Simulation summary

Q: What does transition-state theory on r²SCAN+rVV10 (no better than guessing on published processes) give for the initial uptake of (benzene)(1,3-cyclohexadiene)ruthenium after the inhibitor bis(dimethylamino)dimethylsilane (100 Pa; a layer with a one-molecule gap in each cell wherever it stays) on bare TiN(100) versus amorphous SiO2 with 4.1 OH per nm² (precursor at 10 Pa) (remark: this method missed its lab check on sticking probabilities; first steps on ideal surfaces, not a film's selectivity; one patch of a glass that a learned potential made; the limits are for a further step that takes 1 s or no time; the slab has a lower form; this approach missed its lab check on selectivity; uptake on SiO2 is rough; uptake on TiN(100) is rough)?
A: The lower bound of log10 of the TiN(100)-to-SiO2 uptake-rate ratio at 350 °C is 14.8 and the upper limit of lg(R_TiN(100)/R_SiO2) at T = 350 °C is 17.4.

Task: estimate the r2SCAN result for the recoil ejection of O from the surface of bare monoclinic ZrO2(-111) (kick along the outward normal to the O atom, which has 3 O-Zr bonds to the surface and lies 0.45 Å below the highest atom, 1.33 nm² cell at 0 K) (remark: not checked against measurements).
Answer: E_removal (neutral O to infinite separation, unrelaxed) 9.39 eV

Task: estimate the r2SCAN result for an In atom (bonded to 6 O; 3.75 Å from the defect) at an O vacancy holding one H (charge -1; as H on metal; the missing O was bonded to 3 In and 1 Zn; nearest metals Ga at 1.6 Å, In at 1.7 Å, In at 2.4 Å, Zn at 3.0 Å and In at 3.6 Å) in amorphous mixed oxide of indium, gallium and zinc in the atomic proportions 2:1:1 (remark: such values missed their lab check, which had only other elements; a learned potential made the glass; metals trap two of the electrons, and in HSE06 such forms are almost never as stable as charge +1; the sign means little, as η is near 1).
Answer: ¹¹⁵In quadrupole coupling C_Q (eQV_zz/h) 141 MHz and electric field gradient asymmetry parameter 0.93

Task: estimate the r²SCAN+rVV10 result for a surface Si atom (bonded to 3 Si, and to C of the adsorbate; 0.3 Å below the adsorbate-free surface's top heavy atom) beside reacted acetylacetone (enol) (split into C5H7O (on Si) and OH (on Si)) on pristine p(2×2)-reconstructed Si(100) with buckled dimers (adsorbed at an areal density of 0.85/nm²) (remark: other products may be lower).
Answer: smallest bond length d(Si–Si) 2.32 Å, longest Si-Si bond distance 2.46 Å and substrate–adsorbate bond distance d(Si–C) 1.88 Å